At the HSE06 hybrid DFT level, the (100) surface of Cs2SnCl2At2 (I4/mmm) (5.6 Å film) shows a calculated smallest direct gap of 3.226 eV.